Simulation summary

anti-CdI2-type Ti2O (P-3m1), Re substituting for Ti, 1 in 18 by GFN1-xTB (tight binding) → density of states within about 0.4 eV of the Fermi level 2.531 states/eV per atom
ordered W0.5Mo0.5Se0.5Te1.5 (Pm, monoclinic), substitutional bismuth impurity at the tellurium site (BiTe) (site 3 of 6), Bi doping level: 16.7% by DFT (LDA) → density of states within about 0.4 eV of the Fermi level 0.449 states/eV per atom
Zr2Sb (I4/mmm, tetragonal), neutral zirconium vacancy (VZr) (8-fold site), periodic cell with 30 atoms by DFT (LDA) → density of states within about 0.4 eV of the Fermi level 0.771 states/eV per atom
ordered Hf0.5Zr0.5GeAs (P4mm, tetragonal), substitutional silicon impurity at the arsenic site (SiAs) (5-fold site), on 1 of 8 sublattice sites by DFT-PBEsol → density of states within about 0.4 eV of the Fermi level 0.342 states/eV per atom
CaPt3PdB (P6/mmm, hexagonal) by hybrid DFT (HSE06) → density of states within about 0.4 eV of the Fermi level 0.322 states/eV per atom
V3CrMoAl (I4/mmm) by DFT (LDA) → density of states within about 0.4 eV of the Fermi level 0.905 states/eV per atom
Hf2GaC (P63/mmc, hexagonal) by optB88-vdW → density of states within about 0.4 eV of the Fermi level 0.316 states/eV per atom
D022 TaPd3 (I4/mmm, tetragonal), substitutional lutetium impurity at the palladium site (LuPd) (site 1 of 2), on 1 of 27 sublattice sites by hybrid DFT (HSE06) → density of states within about 0.4 eV of the Fermi level 0.341 states/eV per atom
HfTa3Nb2N6 (P3m1, trigonal), neutral niobium vacancy (VNb) (site 2 of 2), periodic cell with 48 atoms by DFT-PBEsol → density of states within about 0.4 eV of the Fermi level 0.275 states/eV per atom
Sr2IrZn (R3m, rhombohedral), substitutional lanthanum impurity at the strontium site (LaSr) (site 1 of 2), on 1 of 14 sublattice sites by DFT (r2SCAN) → density of states within about 0.4 eV of the Fermi level 0.581 states/eV per atom
HfNb2TiO8 (C2), neutral O vacancy (next to 2 Nb and 1 Ti), 36-atom cell by hybrid DFT (HSE06) → density of states within about 0.4 eV of the Fermi level 0.072 states/eV per atom, spin polarisation near the Fermi level 48.58 %, largest spin moment on one atom 0.694 μB
Mn2IrRhCo2Al2 (P-4m2, tetragonal) by DFT (r2SCAN) → density of states within about 0.4 eV of the Fermi level 0.625 states/eV per atom, spin polarisation near the Fermi level 28.21 %, largest spin moment on one atom 3.295 μB
Ti2Pt (I4/mmm), Ag substituting for Pt, 1 in 9 by hybrid DFT (HSE06) → density of states within about 0.4 eV of the Fermi level 0.447 states/eV per atom
Ti2S3 (R-3, rhombohedral) by GFN1-xTB (tight binding) → density of states within about 0.4 eV of the Fermi level 2.591 states/eV per atom
GdFeSi (P4/nmm, tetragonal) by DFT (r2SCAN) → density of states within about 0.4 eV of the Fermi level 0.735 states/eV per atom, spin polarisation near the Fermi level 0.74 %, largest spin moment on one atom 7.277 μB
AuAg8In3 (P3m1, trigonal), neutral indium on the gold site (InAu), periodic cell with 48 atoms by DFT (r2SCAN) (remark: doubtful) → density of states within about 0.4 eV of the Fermi level 0.239 states/eV per atom
ordered Ge1.5Si3.5C (Cm, monoclinic) by hybrid DFT (HSE06) → density of states within about 0.4 eV of the Fermi level 0.022 states/eV per atom
Au2In3Sn (P-4m2, tetragonal), neutral indium vacancy (VIn) (site 1 of 3), periodic cell with 24 atoms by DFT-PBEsol → density of states within about 0.4 eV of the Fermi level 0.344 states/eV per atom
SrAlSi2 (P-3m1, trigonal), neutral hydrogen at an interstitial site (H_i), periodic cell with 32 atoms by hybrid DFT (HSE06) → density of states within about 0.4 eV of the Fermi level 0.133 states/eV per atom
Cr3Si-type Ti3Pt, substitutional yttrium impurity at the platinum site (YPt), Y doping level: 25% by BLYP (remark: doubtful: the average over energy may be far from the value at the Fermi level itself, and can even change the other way) → density of states within about 0.4 eV of the Fermi level 1.393 states/eV per atom
Sr7In3O2 (P2/m), Bi substituting for In (next to 2 In and 10 Sr), 1 in 6 by DFT (r2SCAN) → density of states within about 0.4 eV of the Fermi level 0.387 states/eV per atom
SrPd2GeP (I4mm, tetragonal), neutral phosphorus vacancy (VP), periodic cell with 25 atoms by DFT-PBEsol → density of states within about 0.4 eV of the Fermi level 0.470 states/eV per atom
Nb2MoCrN4 (Pm, monoclinic), neutral nitrogen vacancy (VN) (next to 3 Cr and 3 Nb), periodic cell with 32 atoms by DFT-PBEsol → density of states within about 0.4 eV of the Fermi level 0.423 states/eV per atom, spin polarisation near the Fermi level 4.21 %, net spin moment of the cell 0.765 μB, largest spin moment on one atom 1.720 μB
ζ′-Au5Sn, substitutional zirconium impurity at the tin site (ZrSn), on 1 of 4 sublattice sites by hybrid DFT (HSE06) → density of states within about 0.4 eV of the Fermi level 0.273 states/eV per atom
Mo2Ge3 (C2/m, monoclinic) by OFR2 → density of states within about 0.4 eV of the Fermi level 0.563 states/eV per atom
BaSr2Ag6 (P6/mmm, hexagonal) by DFT-PBEsol → density of states within about 0.4 eV of the Fermi level 0.399 states/eV per atom
Hf2CoAl8 (Cmmm, orthorhombic), substitutional indium impurity at the aluminum site (InAl) (site 1 of 3), on 1 of 24 sublattice sites by hybrid DFT (HSE06) → density of states within about 0.4 eV of the Fermi level 0.290 states/eV per atom
RhNiAl2 (P4/mmm, tetragonal), substitutional platinum impurity at the rhodium site (PtRh) (next to 8 Al and 6 Ni), Pt doping level: 16.7% by DFT (LDA) → density of states within about 0.4 eV of the Fermi level 0.514 states/eV per atom
Ti2Si2MoC5 (P3m1, trigonal), substitutional hafnium impurity at the titanium site (HfTi) (site 1 of 2), on 1 of 8 sublattice sites by WC → density of states within about 0.4 eV of the Fermi level 0.314 states/eV per atom
Ti5Si3 (I4/mcm, tetragonal), neutral titanium vacancy (VTi) (14-fold site), periodic cell with 32 atoms by DFT (r2SCAN) → density of states within about 0.4 eV of the Fermi level 0.937 states/eV per atom
Hf2TiC3 (P-3m1), P substituting for C (site 3 of 4), 1 in 24 by MS-PBEl → density of states within about 0.4 eV of the Fermi level 0.147 states/eV per atom
Ni3In7 (Im-3m), Pb substituting for In (4-fold site), 1 in 28 by SG4 → density of states within about 0.4 eV of the Fermi level 0.282 states/eV per atom